Relaxed structures from a DFT study of Rh(EtCp)(CO)2 adsorbed on Rh(111) precovered with 10.2 O per nm²

They can include metastable forms and reference structures, such as a clean host or a free molecule. Learned potentials proposed many of the starting structures, and made any amorphous part.

A slab (C9H9O18Rh101), relaxed in rev-vdW-DF2 with the first 50 atoms held:
137
Lattice="13.4753 0 0 -6.7377 11.67 0 0 0 27.5" pbc="T T F"
Rh 0 1.556 6
Rh 2.695 1.556 6
Rh 5.39 1.556 6
Rh 8.085 1.556 6
Rh 10.78 1.556 6
Rh -1.347 3.89 6
Rh 1.348 3.89 6
Rh 4.043 3.89 6
Rh 6.738 3.89 6
Rh 9.433 3.89 6
Rh -2.695 6.224 6
Rh 0 6.224 6
Rh 2.695 6.224 6
Rh 5.39 6.224 6
Rh 8.085 6.224 6
Rh -4.043 8.558 6
Rh -1.347 8.558 6
Rh 1.348 8.558 6
Rh 4.043 8.558 6
Rh 6.738 8.558 6
Rh -5.39 10.892 6
Rh -2.695 10.892 6
Rh 0 10.892 6
Rh 2.695 10.892 6
Rh 5.39 10.892 6
Rh 1.348 0.778 8.2
Rh 4.043 0.778 8.2
Rh 6.738 0.778 8.2
Rh 9.433 0.778 8.2
Rh 12.128 0.778 8.2
Rh 0 3.112 8.2
Rh 2.695 3.112 8.2
Rh 5.39 3.112 8.2
Rh 8.085 3.112 8.2
Rh 10.78 3.112 8.2
Rh -1.347 5.446 8.2
Rh 1.348 5.446 8.2
Rh 4.043 5.446 8.2
Rh 6.738 5.446 8.2
Rh 9.433 5.446 8.2
Rh -2.695 7.78 8.2
Rh 0 7.78 8.2
Rh 2.695 7.78 8.2
Rh 5.39 7.78 8.2
Rh 8.085 7.78 8.2
Rh -4.043 10.114 8.2
Rh -1.347 10.114 8.2
Rh 1.348 10.114 8.2
Rh 4.043 10.114 8.2
Rh 6.738 10.114 8.2
Rh -4.024 7 10.347
Rh 2.685 0.005 10.357
Rh 10.788 0.004 10.376
Rh -1.341 2.333 10.397
Rh 1.333 2.339 10.367
Rh 4.039 2.331 10.363
Rh 6.751 2.316 10.35
Rh 9.444 2.336 10.376
Rh 0 4.651 10.371
Rh 2.708 4.676 10.37
Rh 5.402 4.667 10.385
Rh 8.076 4.67 10.399
Rh 10.777 4.661 10.352
Rh -1.344 7.013 10.408
Rh 1.337 7 10.368
Rh 4.039 7.008 10.377
Rh 6.742 6.996 10.387
Rh -5.39 9.339 10.366
Rh -2.696 9.335 10.353
Rh -0.001 9.337 10.379
Rh 2.691 9.348 10.373
Rh 5.388 9.329 10.397
Rh -1.348 11.668 10.35
Rh 1.34 11.66 10.407
Rh 6.729 11.666 10.351
Rh 1.288 8.579 12.533
Rh -2.657 10.874 12.47
Rh 2.748 1.492 12.57
Rh 5.393 1.459 12.556
Rh 8.034 1.524 12.613
Rh 0.045 1.598 12.649
Rh -1.298 3.888 12.644
Rh 1.31 3.852 12.644
Rh 6.718 3.883 12.637
Rh 5.453 6.176 12.626
Rh 8.084 6.227 12.629
Rh -2.68 6.271 12.632
Rh -0.007 6.254 12.586
Rh -3.952 8.596 12.559
Rh -5.298 10.891 12.604
Rh 2.651 10.88 12.604
Rh 4.042 3.831 12.708
Rh -1.34 8.553 12.747
Rh 6.794 8.557 12.704
Rh 10.772 1.553 12.762
Rh 9.441 3.906 12.78
Rh 2.681 6.208 12.763
Rh 4.019 8.538 12.768
Rh 0.002 10.885 12.75
Rh 5.429 10.902 12.793
O 1.441 0.756 13.843
O 5.419 2.928 13.848
O 2.662 3.013 13.846
O -1.33 5.487 13.831
O 8.26 7.824 13.837
O 9.33 0.737 13.852
O 12.206 0.85 13.9
O 8.002 3.076 13.867
O 10.858 3.145 13.899
O 1.257 5.412 13.867
O 4.133 5.417 13.867
O 9.422 5.542 13.879
O 5.453 7.698 13.867
O 2.511 7.858 13.873
O 3.955 10.138 13.884
O 6.887 10.115 13.878
C -1.071 8.331 14.686
C 0.314 10.747 14.693
Rh -1.696 10.297 14.837
H 3.391 1.117 15.416
H -4.681 10.418 15.429
O -0.74 7.579 15.523
O 1.131 10.834 15.53
C 3.725 0.191 15.877
C -3.713 10.617 15.882
C 4.943 0.006 16.609
C -2.921 9.677 16.618
H 5.705 0.769 16.765
H -3.176 8.631 16.782
C -1.741 10.331 17.11
H -0.619 8.678 17.846
H 0.264 10.21 17.818
C -0.715 9.758 18.032
C -1.097 10.006 19.501
H -2.063 9.542 19.744
H -1.175 11.082 19.714
H -0.335 9.581 20.167

A slab (C9H9O18Rh101), relaxed in rev-vdW-DF2 with the first 50 atoms held:
137
Lattice="13.4753 0 0 -6.7377 11.67 0 0 0 27.5" pbc="T T F"
Rh 0 1.556 6
Rh 2.695 1.556 6
Rh 5.39 1.556 6
Rh 8.085 1.556 6
Rh 10.78 1.556 6
Rh -1.347 3.89 6
Rh 1.348 3.89 6
Rh 4.043 3.89 6
Rh 6.738 3.89 6
Rh 9.433 3.89 6
Rh -2.695 6.224 6
Rh 0 6.224 6
Rh 2.695 6.224 6
Rh 5.39 6.224 6
Rh 8.085 6.224 6
Rh -4.043 8.558 6
Rh -1.347 8.558 6
Rh 1.348 8.558 6
Rh 4.043 8.558 6
Rh 6.738 8.558 6
Rh -5.39 10.892 6
Rh -2.695 10.892 6
Rh 0 10.892 6
Rh 2.695 10.892 6
Rh 5.39 10.892 6
Rh 1.348 0.778 8.2
Rh 4.043 0.778 8.2
Rh 6.738 0.778 8.2
Rh 9.433 0.778 8.2
Rh 12.128 0.778 8.2
Rh 0 3.112 8.2
Rh 2.695 3.112 8.2
Rh 5.39 3.112 8.2
Rh 8.085 3.112 8.2
Rh 10.78 3.112 8.2
Rh -1.347 5.446 8.2
Rh 1.348 5.446 8.2
Rh 4.043 5.446 8.2
Rh 6.738 5.446 8.2
Rh 9.433 5.446 8.2
Rh -2.695 7.78 8.2
Rh 0 7.78 8.2
Rh 2.695 7.78 8.2
Rh 5.39 7.78 8.2
Rh 8.085 7.78 8.2
Rh -4.043 10.114 8.2
Rh -1.347 10.114 8.2
Rh 1.348 10.114 8.2
Rh 4.043 10.114 8.2
Rh 6.738 10.114 8.2
Rh 1.334 2.323 10.349
Rh -2.705 9.335 10.346
Rh 2.702 0 10.35
Rh 5.402 0.003 10.368
Rh 8.083 0.014 10.404
Rh 10.76 0.015 10.365
Rh -1.35 2.343 10.352
Rh 4.048 2.339 10.368
Rh 6.741 2.348 10.377
Rh 9.431 2.333 10.396
Rh -2.687 4.675 10.382
Rh -0.001 4.672 10.411
Rh 2.684 4.672 10.371
Rh 5.39 4.666 10.391
Rh 8.092 4.652 10.358
Rh -1.345 7.004 10.397
Rh 1.346 7 10.364
Rh 4.04 7 10.383
Rh 6.74 6.995 10.373
Rh 9.431 6.995 10.385
Rh -0.002 9.322 10.371
Rh 2.694 9.324 10.363
Rh 5.4 9.347 10.352
Rh 8.085 9.327 10.354
Rh -6.726 11.663 10.401
Rh 5.447 1.581 12.533
Rh 0.01 1.519 12.638
Rh 2.713 1.522 12.568
Rh 10.751 1.522 12.639
Rh 9.409 3.84 12.616
Rh 1.38 3.872 12.62
Rh 4.062 3.862 12.611
Rh 8.049 6.204 12.58
Rh 0.067 6.276 12.637
Rh -4.117 8.55 12.619
Rh 4.047 8.559 12.606
Rh 6.759 8.576 12.61
Rh -0.003 10.915 12.615
Rh 2.658 10.884 12.604
Rh 5.399 10.891 12.59
Rh -2.694 10.973 12.613
Rh 6.734 3.785 12.692
Rh 5.349 6.212 12.714
Rh -2.652 6.269 12.745
Rh 2.64 6.251 12.651
Rh 1.336 8.526 12.672
Rh -1.379 8.634 12.653
Rh -5.379 10.883 12.653
Rh 8.08 1.518 12.797
Rh -1.343 3.878 12.837
O 12.154 0.721 13.85
O 2.754 3.042 13.843
O 6.749 5.387 13.841
O 9.383 5.445 13.794
O 4.033 10.119 13.815
O 2.673 0.044 13.89
O 10.663 3.04 13.899
O 0.111 3.06 13.88
O 3.962 5.409 13.87
O -1.234 5.53 13.906
O 5.41 7.832 13.852
O -2.739 7.888 13.872
O 8.033 9.341 13.91
O 1.322 10.114 13.868
O -1.373 10.225 13.88
O 1.36 7.015 13.978
C 8.49 1.228 14.695
H 4.034 1.144 14.875
Rh 6.881 2.421 15.18
O 9.227 0.669 15.419
C 4.788 1.501 15.566
C 8.077 3.787 15.651
H 4.214 3.653 15.875
H -0.761 11.31 15.952
C 4.842 2.806 16.141
C 5.78 0.683 16.198
O 8.702 4.558 16.225
C 5.889 2.786 17.115
C 6.459 1.455 17.186
H 7.948 0.044 17.716
H 6.182 3.631 17.735
H 9.191 2.215 17.751
C 7.475 0.936 18.154
C 8.546 1.933 18.594
H 6.916 0.58 19.04
H 8.109 2.849 19.018
H 9.184 1.484 19.366

A slab (C9H9O18Rh101), relaxed in rev-vdW-DF2 with the first 50 atoms held:
137
Lattice="13.4753 0 0 -6.7377 11.67 0 0 0 27.5" pbc="T T F"
Rh 0 1.556 6
Rh 2.695 1.556 6
Rh 5.39 1.556 6
Rh 8.085 1.556 6
Rh 10.78 1.556 6
Rh -1.347 3.89 6
Rh 1.348 3.89 6
Rh 4.043 3.89 6
Rh 6.738 3.89 6
Rh 9.433 3.89 6
Rh -2.695 6.224 6
Rh 0 6.224 6
Rh 2.695 6.224 6
Rh 5.39 6.224 6
Rh 8.085 6.224 6
Rh -4.043 8.558 6
Rh -1.347 8.558 6
Rh 1.348 8.558 6
Rh 4.043 8.558 6
Rh 6.738 8.558 6
Rh -5.39 10.892 6
Rh -2.695 10.892 6
Rh 0 10.892 6
Rh 2.695 10.892 6
Rh 5.39 10.892 6
Rh 1.348 0.778 8.2
Rh 4.043 0.778 8.2
Rh 6.738 0.778 8.2
Rh 9.433 0.778 8.2
Rh 12.128 0.778 8.2
Rh 0 3.112 8.2
Rh 2.695 3.112 8.2
Rh 5.39 3.112 8.2
Rh 8.085 3.112 8.2
Rh 10.78 3.112 8.2
Rh -1.347 5.446 8.2
Rh 1.348 5.446 8.2
Rh 4.043 5.446 8.2
Rh 6.738 5.446 8.2
Rh 9.433 5.446 8.2
Rh -2.695 7.78 8.2
Rh 0 7.78 8.2
Rh 2.695 7.78 8.2
Rh 5.39 7.78 8.2
Rh 8.085 7.78 8.2
Rh -4.043 10.114 8.2
Rh -1.347 10.114 8.2
Rh 1.348 10.114 8.2
Rh 4.043 10.114 8.2
Rh 6.738 10.114 8.2
Rh 2.69 0.002 10.342
Rh 1.34 2.342 10.349
Rh 4.058 2.335 10.341
Rh -0.001 4.659 10.335
Rh 5.394 4.665 10.337
Rh 8.087 0.005 10.352
Rh 10.785 0.009 10.366
Rh 6.755 2.331 10.405
Rh 9.435 2.334 10.369
Rh 12.124 2.322 10.392
Rh -2.695 4.67 10.368
Rh 2.704 4.691 10.36
Rh 8.067 4.675 10.379
Rh -4.035 7.008 10.383
Rh -1.344 6.999 10.395
Rh 1.335 7.007 10.371
Rh 4.044 6.998 10.376
Rh 6.731 6.984 10.382
Rh -2.692 9.33 10.384
Rh 0.002 9.344 10.391
Rh 5.39 9.334 10.379
Rh 8.086 9.331 10.371
Rh 2.692 9.356 10.375
Rh -1.344 11.663 10.365
Rh 6.727 11.669 10.384
Rh 2.741 1.601 12.491
Rh 4.075 3.887 12.472
Rh 9.372 3.905 12.546
Rh 5.353 1.602 12.553
Rh 8.016 1.58 12.628
Rh -1.33 3.896 12.578
Rh 1.436 3.881 12.593
Rh 0.049 6.193 12.637
Rh 2.729 6.221 12.639
Rh 8.056 6.214 12.626
Rh -1.3 8.545 12.599
Rh 4.016 8.501 12.586
Rh 6.698 8.492 12.571
Rh -5.366 10.915 12.57
Rh -2.714 10.95 12.6
Rh 1.364 8.549 12.662
Rh 5.417 10.849 12.749
Rh 2.669 10.869 12.651
Rh 0.073 1.594 12.843
Rh 10.8 1.595 12.811
Rh 6.697 3.876 12.784
Rh -2.698 6.224 12.799
Rh 5.381 6.162 12.782
Rh -4.054 8.601 12.837
Rh -0.077 10.88 12.806
O 9.33 2.425 13.841
O 5.364 9.206 13.845
O 8.076 0.034 13.87
O 5.252 0.186 13.896
O 1.59 2.35 13.891
O -1.318 2.481 13.935
O -1.272 5.396 13.872
O 1.412 5.398 13.871
O 9.356 5.369 13.873
O -2.589 7.847 13.924
O 2.726 7.788 13.914
O 7.959 7.752 13.896
O 0.002 9.213 13.93
O -4.041 10.28 13.903
O -6.633 11.598 13.9
O 3.995 11.59 13.882
C 7.005 3.966 14.725
C 5.484 6.395 14.72
Rh 4.996 4.376 14.876
H 2.078 3.842 15.407
O 7.828 3.891 15.555
O 5.678 7.169 15.576
H 6.884 1.28 15.746
H 3.751 1.74 15.721
C 3.035 3.857 15.912
C 3.918 2.751 16.088
C 3.64 5 16.518
H 3.226 6.007 16.523
H 5.587 0.403 16.583
C 6.459 1.054 16.733
C 5.038 3.184 16.89
C 4.87 4.582 17.127
H 7.213 0.482 17.291
C 6.105 2.33 17.491
H 7.002 2.944 17.661
H 5.568 5.22 17.664
H 5.728 2.066 18.498

A slab (C9H9O18Rh101), relaxed in rev-vdW-DF2 with the first 50 atoms held:
137
Lattice="13.4753 0 0 -6.7377 11.67 0 0 0 27.5" pbc="T T F"
Rh 0 1.556 6
Rh 2.695 1.556 6
Rh 5.39 1.556 6
Rh 8.085 1.556 6
Rh 10.78 1.556 6
Rh -1.347 3.89 6
Rh 1.348 3.89 6
Rh 4.043 3.89 6
Rh 6.738 3.89 6
Rh 9.433 3.89 6
Rh -2.695 6.224 6
Rh 0 6.224 6
Rh 2.695 6.224 6
Rh 5.39 6.224 6
Rh 8.085 6.224 6
Rh -4.043 8.558 6
Rh -1.347 8.558 6
Rh 1.348 8.558 6
Rh 4.043 8.558 6
Rh 6.738 8.558 6
Rh -5.39 10.892 6
Rh -2.695 10.892 6
Rh 0 10.892 6
Rh 2.695 10.892 6
Rh 5.39 10.892 6
Rh 1.348 0.778 8.2
Rh 4.043 0.778 8.2
Rh 6.738 0.778 8.2
Rh 9.433 0.778 8.2
Rh 12.128 0.778 8.2
Rh 0 3.112 8.2
Rh 2.695 3.112 8.2
Rh 5.39 3.112 8.2
Rh 8.085 3.112 8.2
Rh 10.78 3.112 8.2
Rh -1.347 5.446 8.2
Rh 1.348 5.446 8.2
Rh 4.043 5.446 8.2
Rh 6.738 5.446 8.2
Rh 9.433 5.446 8.2
Rh -2.695 7.78 8.2
Rh 0 7.78 8.2
Rh 2.695 7.78 8.2
Rh 5.39 7.78 8.2
Rh 8.085 7.78 8.2
Rh -4.043 10.114 8.2
Rh -1.347 10.114 8.2
Rh 1.348 10.114 8.2
Rh 4.043 10.114 8.2
Rh 6.738 10.114 8.2
Rh 0.004 0.006 10.347
Rh -4.045 11.669 10.342
Rh 5.394 0.006 10.368
Rh 10.78 0.006 10.353
Rh -1.344 2.332 10.423
Rh 1.344 2.333 10.365
Rh 4.046 2.342 10.369
Rh 6.744 2.341 10.364
Rh 9.442 2.332 10.368
Rh -2.685 4.664 10.373
Rh 0 4.664 10.373
Rh 2.697 4.664 10.375
Rh 5.395 4.669 10.397
Rh 8.087 4.661 10.382
Rh -4.033 6.999 10.352
Rh -1.346 7.017 10.355
Rh 1.34 7.005 10.352
Rh 4.034 6.993 10.375
Rh 6.752 6.989 10.374
Rh -2.701 9.328 10.373
Rh 0.01 9.331 10.397
Rh 2.702 9.337 10.357
Rh 5.391 9.336 10.378
Rh 8.079 9.332 10.359
Rh 1.337 11.659 10.364
Rh -2.658 10.87 12.486
Rh 5.396 10.901 12.503
Rh 2.733 1.49 12.563
Rh 5.402 1.521 12.603
Rh 8.067 1.501 12.571
Rh 1.365 3.881 12.582
Rh 9.436 3.883 12.586
Rh -2.666 6.291 12.585
Rh -0.023 6.295 12.573
Rh -4.046 8.583 12.629
Rh 1.358 8.59 12.619
Rh 4.069 8.597 12.644
Rh 6.711 8.593 12.641
Rh -5.341 10.859 12.574
Rh 2.667 10.869 12.577
Rh 2.67 6.241 12.652
Rh 8.12 6.246 12.67
Rh 5.396 6.325 12.653
Rh 0.041 1.519 12.824
Rh 10.784 1.532 12.805
Rh -1.33 3.918 12.822
Rh 4.035 3.899 12.777
Rh 6.763 3.888 12.799
Rh -1.36 8.608 12.784
Rh -0.044 10.88 12.789
O 1.298 7.051 13.846
O 12.14 0.56 13.915
O 1.493 0.676 13.892
O 9.343 0.709 13.866
O 4.027 2.215 13.86
O 6.769 2.193 13.883
O 0.119 3.164 13.926
O 10.689 3.168 13.919
O 2.621 4.702 13.882
O 8.179 4.704 13.887
O 5.394 4.813 13.9
O -1.344 5.574 13.875
O -3.964 7.059 13.876
O 5.392 7.84 13.946
O 2.722 9.379 13.874
O 8.053 9.373 13.879
C -1.177 8.355 14.721
C 0.259 10.859 14.722
Rh -1.743 10.336 14.889
H 3.344 1.105 15.577
O -0.91 7.582 15.56
H -4.677 10.382 15.599
O 1.055 11.032 15.563
C 3.705 0.184 16.024
C -3.707 10.6 16.037
C 4.957 0.012 16.694
C -2.869 9.664 16.722
H 5.715 0.784 16.822
H -3.095 8.609 16.873
C -1.679 10.33 17.171
H -0.464 8.697 17.796
H 0.343 10.273 17.835
C -0.608 9.76 18.04
C -0.974 9.909 19.526
H -1.91 9.38 19.759
H -1.105 10.966 19.799
H -0.178 9.489 20.156

A slab (C9H9O18Rh101), relaxed in rev-vdW-DF2 with the first 50 atoms held:
137
Lattice="13.4753 0 0 -6.7377 11.67 0 0 0 27.5" pbc="T T F"
Rh 0 1.556 6
Rh 2.695 1.556 6
Rh 5.39 1.556 6
Rh 8.085 1.556 6
Rh 10.78 1.556 6
Rh -1.347 3.89 6
Rh 1.348 3.89 6
Rh 4.043 3.89 6
Rh 6.738 3.89 6
Rh 9.433 3.89 6
Rh -2.695 6.224 6
Rh 0 6.224 6
Rh 2.695 6.224 6
Rh 5.39 6.224 6
Rh 8.085 6.224 6
Rh -4.043 8.558 6
Rh -1.347 8.558 6
Rh 1.348 8.558 6
Rh 4.043 8.558 6
Rh 6.738 8.558 6
Rh -5.39 10.892 6
Rh -2.695 10.892 6
Rh 0 10.892 6
Rh 2.695 10.892 6
Rh 5.39 10.892 6
Rh 1.348 0.778 8.2
Rh 4.043 0.778 8.2
Rh 6.738 0.778 8.2
Rh 9.433 0.778 8.2
Rh 12.128 0.778 8.2
Rh 0 3.112 8.2
Rh 2.695 3.112 8.2
Rh 5.39 3.112 8.2
Rh 8.085 3.112 8.2
Rh 10.78 3.112 8.2
Rh -1.347 5.446 8.2
Rh 1.348 5.446 8.2
Rh 4.043 5.446 8.2
Rh 6.738 5.446 8.2
Rh 9.433 5.446 8.2
Rh -2.695 7.78 8.2
Rh 0 7.78 8.2
Rh 2.695 7.78 8.2
Rh 5.39 7.78 8.2
Rh 8.085 7.78 8.2
Rh -4.043 10.114 8.2
Rh -1.347 10.114 8.2
Rh 1.348 10.114 8.2
Rh 4.043 10.114 8.2
Rh 6.738 10.114 8.2
Rh -0.007 0.009 10.349
Rh 8.089 0.014 10.338
Rh 2.683 4.667 10.347
Rh 5.374 4.664 10.349
Rh 4.051 6.994 10.343
Rh 1.343 2.333 10.398
Rh 4.035 2.325 10.388
Rh 6.734 2.341 10.389
Rh 9.432 2.338 10.359
Rh 12.124 2.337 10.396
Rh -2.691 4.66 10.367
Rh 0.01 4.682 10.365
Rh 8.092 4.67 10.37
Rh -4.04 7.008 10.403
Rh -1.358 7.014 10.375
Rh 1.359 6.999 10.412
Rh 6.744 7.005 10.385
Rh -5.38 9.343 10.363
Rh -2.696 9.337 10.377
Rh -0.009 9.347 10.377
Rh 2.699 9.321 10.358
Rh 5.392 9.335 10.387
Rh -4.047 11.658 10.364
Rh -1.345 11.661 10.379
Rh 4.044 11.668 10.379
Rh 6.651 3.903 12.546
Rh 4.04 8.525 12.542
Rh 2.717 10.858 12.531
Rh 2.719 1.542 12.609
Rh 8.083 1.635 12.644
Rh 10.689 1.555 12.615
Rh 9.441 3.832 12.647
Rh -1.329 3.904 12.621
Rh 1.385 3.932 12.639
Rh 4.016 3.877 12.553
Rh -2.708 6.224 12.62
Rh 0.028 6.294 12.64
Rh 6.742 8.546 12.592
Rh 1.368 8.581 12.634
Rh -5.413 10.872 12.644
Rh 5.294 10.857 12.638
Rh 5.398 1.616 12.656
Rh 2.698 6.222 12.723
Rh 5.358 6.236 12.653
Rh -3.987 8.587 12.667
Rh -1.369 8.614 12.691
Rh -2.68 10.879 12.677
Rh 0.049 10.941 12.672
Rh -0.037 1.552 12.791
Rh 8.06 6.17 12.782
O -1.328 5.48 13.828
O 6.654 10.068 13.833
O 11.966 0.74 13.878
O 1.411 0.758 13.865
O 4.061 0.816 13.875
O 6.76 0.861 13.885
O 0.02 3.193 13.873
O 2.778 4.592 13.908
O 6.615 5.322 13.901
O 9.484 5.373 13.881
O 4.048 7.125 13.914
O 0.029 7.825 13.884
O 8.094 7.835 13.865
O 1.473 10.156 13.87
O 9.428 2.311 13.961
O -2.696 9.364 13.977
H 3.029 8.884 15.577
C 3.796 9.589 15.885
H -5.737 11.197 15.973
H 5.615 8.297 16.112
H 2.675 11.528 16.054
H 8.023 8.708 16.194
C 5.156 9.279 16.21
C 3.606 10.977 16.171
C 5.85 10.495 16.565
C 4.872 11.535 16.556
H 11.796 0.909 16.797
C 7.309 10.665 16.843
C -5.398 9.367 17.073
H -4.337 9.582 17.257
H -6.043 11.352 17.697
H 7.688 8.817 17.945
Rh 4.201 9.989 18.085
C 4.799 8.698 19.317
C 3.096 10.831 19.357
O 5.176 7.903 20.059
O 2.425 11.359 20.128

A slab (C9H9O18Rh101), relaxed in rev-vdW-DF2 with the first 50 atoms held:
137
Lattice="13.4753 0 0 -6.7377 11.67 0 0 0 27.5" pbc="T T F"
Rh 0 1.556 6
Rh 2.695 1.556 6
Rh 5.39 1.556 6
Rh 8.085 1.556 6
Rh 10.78 1.556 6
Rh -1.347 3.89 6
Rh 1.348 3.89 6
Rh 4.043 3.89 6
Rh 6.738 3.89 6
Rh 9.433 3.89 6
Rh -2.695 6.224 6
Rh 0 6.224 6
Rh 2.695 6.224 6
Rh 5.39 6.224 6
Rh 8.085 6.224 6
Rh -4.043 8.558 6
Rh -1.347 8.558 6
Rh 1.348 8.558 6
Rh 4.043 8.558 6
Rh 6.738 8.558 6
Rh -5.39 10.892 6
Rh -2.695 10.892 6
Rh 0 10.892 6
Rh 2.695 10.892 6
Rh 5.39 10.892 6
Rh 1.348 0.778 8.2
Rh 4.043 0.778 8.2
Rh 6.738 0.778 8.2
Rh 9.433 0.778 8.2
Rh 12.128 0.778 8.2
Rh 0 3.112 8.2
Rh 2.695 3.112 8.2
Rh 5.39 3.112 8.2
Rh 8.085 3.112 8.2
Rh 10.78 3.112 8.2
Rh -1.347 5.446 8.2
Rh 1.348 5.446 8.2
Rh 4.043 5.446 8.2
Rh 6.738 5.446 8.2
Rh 9.433 5.446 8.2
Rh -2.695 7.78 8.2
Rh 0 7.78 8.2
Rh 2.695 7.78 8.2
Rh 5.39 7.78 8.2
Rh 8.085 7.78 8.2
Rh -4.043 10.114 8.2
Rh -1.347 10.114 8.2
Rh 1.348 10.114 8.2
Rh 4.043 10.114 8.2
Rh 6.738 10.114 8.2
Rh 1.35 2.337 10.345
Rh -2.701 4.677 10.347
Rh 5.387 4.667 10.344
Rh -5.385 9.329 10.347
Rh 2.685 0.001 10.358
Rh 10.794 0.007 10.357
Rh -1.348 2.338 10.385
Rh 4.051 2.335 10.371
Rh 6.742 2.339 10.394
Rh 9.424 2.341 10.391
Rh -0.006 4.658 10.354
Rh 2.702 4.676 10.368
Rh 8.071 4.666 10.397
Rh -4.035 7.008 10.378
Rh -1.346 7.009 10.407
Rh 1.336 7.008 10.369
Rh 4.049 7.003 10.393
Rh 6.729 6.992 10.397
Rh -2.688 9.336 10.407
Rh 0.002 9.338 10.37
Rh 2.69 9.341 10.365
Rh 5.391 9.324 10.392
Rh -6.735 11.669 10.384
Rh -1.349 11.659 10.368
Rh 1.351 11.661 10.362
Rh 4.087 3.918 12.491
Rh 0.082 1.606 12.606
Rh 2.687 1.622 12.624
Rh 5.386 1.595 12.607
Rh 8.04 1.57 12.614
Rh -1.328 3.892 12.625
Rh 1.395 3.852 12.611
Rh 9.378 3.887 12.617
Rh 0.055 6.213 12.615
Rh 2.727 6.201 12.608
Rh 8.047 6.2 12.6
Rh 4.029 8.508 12.619
Rh 6.709 8.515 12.618
Rh -1.259 8.613 12.636
Rh -5.379 10.91 12.624
Rh -2.677 10.948 12.618
Rh 2.676 10.879 12.603
Rh 10.785 1.562 12.717
Rh 1.33 8.564 12.683
Rh 0 10.871 12.674
Rh 5.401 10.891 12.718
Rh 6.713 3.885 12.755
Rh -2.677 6.228 12.817
Rh 5.381 6.205 12.754
Rh -4.029 8.569 12.819
O 9.357 0.766 13.836
O 12.235 0.84 13.846
O 10.765 3.16 13.836
O 3.995 10.054 13.835
O 6.772 10.078 13.839
O 6.709 0.807 13.867
O 4.028 0.864 13.858
O 1.362 2.344 13.945
O -1.227 5.423 13.875
O 1.411 5.394 13.851
O 9.326 5.406 13.868
O 2.705 7.736 13.878
O 7.994 7.706 13.871
O -2.555 7.861 13.907
O -4.002 10.231 13.875
O 0.039 9.36 13.975
C 7.032 3.87 14.695
C 5.495 6.511 14.683
Rh 5.067 4.483 14.885
H 2.171 3.808 15.333
O 7.871 3.629 15.477
O 5.638 7.343 15.496
H 3.95 1.853 15.866
C 3.104 3.927 15.872
H 6.674 1.229 16.165
C 4.035 2.893 16.177
H 3.149 6.125 16.321
C 3.617 5.146 16.411
C 5.081 3.443 17.007
C 4.837 4.842 17.114
C 6.375 1.252 17.221
H 5.468 0.639 17.33
H 5.465 5.559 17.637
C 6.15 2.679 17.715
H 7.086 3.256 17.693
H 7.172 0.774 17.805
H 5.84 2.66 18.778
